Simulation summary

r²SCAN gives a neutral nitrogen vacancy (V_N) in tetragonal B2Co2La3N3 (I4/mmm, #139) a total magnetic moment change ΔM upon vacancy formation of 0.98 μ_B. GGA-PBEsol predicts that hexagonal C32MgSi31V64 (P-6m2, #187) has a formation enthalpy of -0.62 eV atom⁻¹. r²SCAN gives the cubic ordered Mg0.25Zn0.75Te (100) surface (P-43m, #215) (remark: on (100), nearest to Te and Zn) a r2SCAN H2(g) dissociative chemisorption barrier of 1.289 eV, a r2SCAN dissociative adsorption energy of H2 (adjacent fragments) of 0.94 eV and a r2SCAN transition-state energy for H2 dissociation of 1.29 eV. r2SCAN+rVV10 gives orthorhombic Ba3OSb2 (Pbam, #55) a formation enthalpy of -1.79 eV atom⁻¹. an estimate of Ce³⁺'s light (r2SCAN+U ΔSCF and a learned potential's force constants) gives BaGa2I6 (R3) an estimated Ce³⁺ Stokes shift of 0.11 eV and an estimated spectral width of each of the two luminescence bands of trivalent cerium at room temperature of 125 meV. the study of doping limits (r2SCAN, against HSE06's band edges) gives tetragonal BaCu2Se2 (I4/mmm, #139) an n-type doping limit (E_CBM − EF) of 1.07 eV. Experimentally, La (α, hexagonal, P63/mmc) has a work function of 3.5 eV. r²SCAN gives the (10-11) surface of hcp La (P63/mmc) an electron work function of 2.91 eV. r²SCAN predicts that hexagonal Al9BaFe2 (P6/mmm, #191) has a shear modulus μ of 50 GPa and a Young's modulus of 124 GPa.